Computed values

Compound & System & Method & Remark & Core-level W 4f7/2 binding energy (from the Fermi level, calibrated to one measured line) [eV] & Core-level W 4f7/2 binding-energy shift (relative to the substrate's own line) [eV] \\
\hline
uncovered (110) face of tungsten & surface W atom (bonded to 10 W, and to S of the adsorbate; 0.1 Å above the adsorbate-free surface's top heavy atom; one of 2 alike) beside intact adsorbed H2S, surface coverage 0.88 nm⁻² & RPBE ΔSCF on r2SCAN+rVV10 geometries & its lab check passed, but had no case like this; at best metastable, as a reacted form is lower & 31.21 & -0.19 \\